Calculated properties

[SevenNet-0 (machine-learned potential)] Cd2VAsO7 (C2/m), C2/m order with 100% unlike pairs: shear modulus (Hill average) = 24.27 GPa, Young's modulus (Hill average) = 66.45 GPa, highest zone-centre vibration of the computed cell = 882.1 cm⁻¹, energy relative to the Cm order = -0.013 meV/atom, Poisson's ratio (Hill average) = 0.369, longitudinal speed of sound in a polycrystal = 4.963 km/s
[PET-OMAD-S (machine-learned potential)] Mg2CuZnS4 (P4mm, no. 99): shear modulus (Hill average) = 47.50 GPa, Young's modulus (Hill average) = 120.9 GPa, elastic constant C11 = 151.3 GPa, elastic constant C12 = 56.39 GPa, elastic constant C13 = 57.43 GPa, elastic constant C33 = 153.6 GPa
[MACE-MPA-0 (machine-learned potential)] ZrPtNiSi2 (I-4m2, no. 119): shear modulus (Hill average) = 74.56 GPa, Young's modulus (Hill average) = 196.3 GPa, elastic constant C11 = 236.0 GPa, elastic constant C12 = 107.9 GPa, elastic constant C13 = 157.0 GPa, elastic constant C33 = 356.0 GPa
[SevenNet-0 (machine-learned potential)] Mg3S2Te (P3m1, no. 156): shear modulus (Hill average) = 16.61 GPa, Young's modulus (Hill average) = 44.12 GPa, elastic constant C11 = 70.42 GPa, elastic constant C12 = 33.11 GPa, elastic constant C13 = 26.49 GPa, elastic constant C33 = 72.12 GPa
[SevenNet-l3i5 (machine-learned potential)] NaYPd10 (P6/mmm): shear modulus (Hill average) = 43.75 GPa, Young's modulus (Hill average) = 117.6 GPa, elastic constant C11 = 173.3 GPa, elastic constant C12 = 91.73 GPa, elastic constant C13 = 91.43 GPa, elastic constant C33 = 243.2 GPa
[SCC-DFTB (tight binding)] 2H-elemental silicon: shear modulus (Hill average) = 61.86 GPa, Young's modulus (Hill average) = 153.3 GPa, energy relative to the diamond structure = 9.84 meV/atom, Poisson's ratio (Hill average) = 0.239, Vickers hardness (empirical estimate) = 9.341 GPa; vs measured: Si (Fd-3m): shear modulus 63.7 GPa (300 K), Poisson's ratio 0.28 (298 K); Si (cubic, Fd-3m): Knoop hardness 1150 kgf/mm² (298 K); Si (phase not stated): Young's modulus 160 GPa (polycrystal, microscale structure)
[MACE-MPA-0 (machine-learned potential)] NaBiO2 (R-3m, no. 166): shear modulus (Hill average) = 30.96 GPa, Young's modulus (Hill average) = 79.41 GPa, elastic constant C11 = 134.2 GPa, elastic constant C12 = 53.54 GPa, elastic constant C13 = 28.50 GPa, elastic constant C33 = 82.36 GPa
[MACE-MPA-0 (machine-learned potential)] KLaZr2O6 (P4/mmm, no. 123): shear modulus (Hill average) = 79.34 GPa, Young's modulus (Hill average) = 205.0 GPa, elastic constant C11 = 291.8 GPa, elastic constant C12 = 82.65 GPa, elastic constant C13 = 99.60 GPa, elastic constant C33 = 334.3 GPa
[EAM (force field)] AuAg7 (Pmm2, no. 25): shear modulus (Hill average) = 31.44 GPa, Young's modulus (Hill average) = 85.87 GPa
[SevenNet-l3i5+D3(BJ) (machine-learned potential)] ScLaBiFeO6 (R3, no. 146): shear modulus (Hill average) = 60.08 GPa, Young's modulus (Hill average) = 141.3 GPa, elastic constant C11 = 195.0 GPa, elastic constant C12 = 66.96 GPa, elastic constant C13 = 24.16 GPa, elastic constant C33 = 92.69 GPa
[MACE-MPA-0 (machine-learned potential)] Nb4CdAlC2 (P-6m2): shear modulus (Hill average) = 71.69 GPa, Young's modulus (Hill average) = 183.8 GPa, elastic constant C11 = 242.3 GPa, elastic constant C12 = 102.7 GPa, elastic constant C13 = 85.98 GPa, elastic constant C33 = 230.4 GPa
[DFT (LDA)] Zn4SeS3 (P-43m): shear modulus (Hill average) = 35.71 GPa, Young's modulus (Hill average) = 93.65 GPa, elastic constant C11 = 111.8 GPa, elastic constant C12 = 67.99 GPa, elastic constant C44 = 49.53 GPa
[rev-vdW-DF2] MoW3Te8 (Imm2): shear modulus (Hill average) = 28.62 GPa, Young's modulus (Hill average) = 69.05 GPa, Poisson's ratio (Hill average) = 0.206
[PET-OMat-S (machine-learned potential)] Cs2HfPCl (P-6m2, no. 187): shear modulus (Hill average) = 6.52 GPa, Young's modulus (Hill average) = 18.10 GPa, elastic constant C11 = 46.26 GPa, elastic constant C12 = 38.18 GPa, elastic constant C13 = 8.52 GPa, elastic constant C33 = 46.25 GPa
[SevenNet-l3i5 (machine-learned potential)] GeZrO4 (Cmmm, no. 65): shear modulus (Hill average) = 98.54 GPa, Young's modulus (Hill average) = 254.6 GPa, Poisson's ratio (Hill average) = 0.292, longitudinal speed of sound in a polycrystal = 7.831 km/s, transverse speed of sound in a polycrystal = 4.247 km/s, elastic Debye temperature = 624.3 K
[PET-MAD-S 1.6 (machine-learned potential)] MoTaN2 (Pnnm): shear modulus (Hill average) = 175.4 GPa, Young's modulus (Hill average) = 434.9 GPa, Poisson's ratio (Hill average) = 0.239, longitudinal speed of sound in a polycrystal = 6.491 km/s, transverse speed of sound in a polycrystal = 3.800 km/s, elastic Debye temperature = 574.4 K